Task: estimate the rev-vdW-DF2 result for LiGeBiSe3 (space group P3m1) (remark: without LO-TO splitting).
Answer: top optical phonon 243 cm-1

Q: What does hybrid DFT (HSE06) give for ZnLuAlTe4 (space group I-4)?
A: The calculated band gap is 2.6 eV.

Q: What does hybrid DFT (HSE06) give for TaRb3Te4 (space group I-43m)?
A: The energy of formation is -0.9 eV/atom.

Task: estimate the vdW-DF2 result for Ca2PtAu (space group Amm2) (+2.4% uniaxial strain along [100], other dimensions held).
Answer: density of states within about 0.2 eV of the Fermi level 0.391 states/eV per atom, mean Fermi velocity 6.376 10⁵ m/s, energy relative to the unstrained cell 3.269 meV/atom and uniaxial stress, positive in tension 1.731 GPa